Simulation summary

1. rhombohedral ZnIn4ON4 (R3m): r²SCAN+rVV10 net magnetic moment 0.00 μB per atom
2. Cs2Te (Pnma), temperature: 600, bands: hse06, doping: 21: Boltzmann transport at a constant relaxation time (r²SCAN's bands fitted to HSE06's, with spin-orbit coupling) peak power factor with holes at 600 K for 10 fs 7.9 μW/(cm K²), peak power factor with holes at 600 K for 10 fs along the best axis 15.1 μW/(cm K²), ratio of the best axis's peak power factor with holes at 600 K to the worst axis's at that doping 3.5
3. hexagonal WRe9Ru2Os3 (P-62m): r2SCAN volume 14.5 Å³ per atom
4. cubic Sc3GaO (Pm-3m): PBEsol density 4.60 g/cm³, energy above competing phases -66 meV/atom, states at Fermi level 0.57 per eV per atom